Simulation summary

According to DD-r2SCAN, the complex formed by a missing gallium atom and an arsenic antisite on the gallium site (VGa–AsGa) in AsGa (M<sub>tot</sub> = 2 μ_B at q = +1, M<sub>tot</sub> = 1 μ_B at q = 0) (remark: the same atoms are lower as another defect; the spin is unsure) has a mass-weighted displacement ΔQ between the charge states (+1/0) of 2.86 amu^½ Å and a largest displacement of an atom between the charge states (+1/0) of 0.13 Å.

According to r2SCAN on HSE06 geometries, the complex formed by tantalum substituting for hafnium and lanthanum substituting for hafnium (TaHf–LaHf) in ordered Hf<sub>0.5</sub>Zr<sub>0.5</sub>O<sub>2</sub> (space group Pc, monoclinic) (polar orthorhombic phase, Hf and Zr in alternate (001) planes, charge -1, spin 1/2, about C1 symmetry, nucleus: O with 1 Ta at 2.14 Å, 2 Zr at 2.15 to 2.26 Å and 1 Hf at 2.26 Å, 2.14 Å from the atom with the most spin) has a quadrupole coupling eQVzz/h of ¹⁷O of 0.92 MHz and a net spin on the atom (in its Voronoi cell) of 0.042 electrons.

According to HSE06-D3(BJ)//r2SCAN+rVV10 with a ωB97M-V cluster correction, the etch step (*Si)2(*SiH)Si• + Br2(g) → (*Si)2(*SiH)SiBr + Br(g) (the dangling bond taking Br from Br2) on (100) silicon with a 2×1 dimer reconstruction and every dimer atom singly H-terminated (simulation box with 1.18 nm² in-plane area) (remark: r2SCAN+rVV10 missed its lab check on barriers; its electronic state is in doubt; no saddle was found; semilocal DFT tends to lower or remove radicals' barriers) has an overall barrier (largest rise from any state to a later one, desorption included) of 0.37 eV.

According to r2SCAN, CSi (space group F-43m, cubic) (under hydrostatic tension) has a distance between the Si-C neighbours that the load stretches most (at 0% mean linear strain) of 1.886 Å, a distance between the Si-C neighbours that the load stretches most (at 0.8% mean linear strain) of 1.901 Å, a distance between the Si-C neighbours that the load stretches most (at 2% mean linear strain) of 1.923 Å, a distance between the Si-C neighbours that the load stretches most (at 4% mean linear strain) of 1.961 Å, a distance between the Si-C neighbours that the load stretches most (at 6% mean linear strain) of 1.999 Å and a distance between the Si-C neighbours that the load stretches most (at 8% mean linear strain) of 2.037 Å.

At the HSE06 level, strontium substituting for lanthanum (SrLa) in rhombohedral AlLaO<sub>3</sub> (space group R-3c, rhombohedral) (most favourable atomic arrangement for each defect charge) (remark: not checked against measurements) shows a transition level above valence band (+1/0) of 0.10 eV.

According to rev-vdW-DF2, chlorine diffusion in the Rh lattice (remark: the same calculation in r2SCAN missed its lab check) has a migration barrier of the pair of substitutional Cl and a vacancy on Rh sites of 2.27 eV.

At the HSE06 on r2SCAN geometries level, a Zn atom (bonded to 5 O; 3.49 Å from the defect) at an O vacancy (charge +2; the missing O was bonded to 2 In and 2 Zn; nearest metals In at 2.2 Å, Zn at 2.2 Å, In at 2.4 Å, Zn at 2.5 Å and Zn at 3.2 Å) in a-InZnO (In:Zn = 1:5) (remark: such values missed their lab check; a learned potential made the glass; the structure isn't a minimum in HSE06) shows a quadrupole coupling C_Q of ⁶⁷Zn of 30.1 MHz.

According to ωB97M-V/SMD//B3LYP-D4, OH⁻-mediated Zn–S bond scission in the ZnS model cluster Zn(OH)(H<sub>2</sub>O)<sub>2</sub>-SH in water (1 M etchant, +3 explicit H2O, hydrolytic cleavage) (remark: this method missed its lab check; the metal has fewer neighbors than in many solids, so may react far more easily than its film; the metal may hold too few waters; ωB97M-V's barriers on metals are below measured ones) has a Gibbs energy barrier at 25 °C (largest rise from the reactants or any minimum reached first) of 58.9 kJ/mol and a log10 of the Eyring rate per bond in s⁻¹ (25 °C, 1 mol/L of etchant) of 2.5.

According to PBEsol on r2SCAN+rVV10 geometries, a polar o-phase (Pca21) Hf<sub>0.5</sub>Zr<sub>0.5</sub>O<sub>2</sub> (111) layer between two grounded Pt (111) contacts (6 cation planes thick, ordered alloy, fcc Pt strained to fit the film, abrupt single-domain model, polarization counted from cubic fluorite, with 1/2 O added and 1/2 H added for each outermost cation at its top interface, polarized toward the top interface) (remark: not checked against measurements; an electrode reconstructed) has an out-of-plane electric field in the film (negative if it opposes the polarization) of 1.7 MV/cm.

At the harmonic transition-state theory on RPBE//rev-vdW-DF2 level, the reaction CN* → C* + N* on Si/Ti-terminated Ti5Si3(0001) (remark: the program warned about an electronic state; an adsorbed atom has sunk below the surface) shows a log10 of the backward rate constant in s⁻¹ (300 °C, per site at unit coverages) of -40.6.

According to PBEsol ΔSCF on r2SCAN+rVV10 geometries, an F atom (bonded to Ge of the surface; F-surface Ge 1.80 Å) of reacted XeF2 (split into Xe (with no bond to the surface) and 2 × F (on Ge)) on germanium (100) surface in the 2×1 reconstruction with one hydrogen atom bonded to each dimer atom (adsorption density 0.78 nm⁻²) (remark: its lab check passed, but had no case like this; other products may be lower) has a core-level F 1s binding energy (from the vacuum level of the adsorbate-free surface, calibrated to one measured line) of 688.60 eV.

According to r2SCAN+rVV10, the band of the O-H stretch of weakly hydrogen-bonded OH bonded to Si (the lower in wavenumber of 2 such; 2 modes per cell) at the reacting site before the step O-H* + SiMe3(OMe) → O-SiMe2(OMe)* + CH4 on α-cristobalite SiO<sub>2</sub>(101) slab bearing 4.9 single silanols (≡Si-OH) per square nanometer of surface (computational cell 1.6 nm² in area) (remark: such values missed their lab check in r2SCAN+rVV10) has a harmonic wavenumber (intensity-weighted mean) of 3696 cm-1 and a harmonic wavenumber with D in place of H of 2692 cm-1.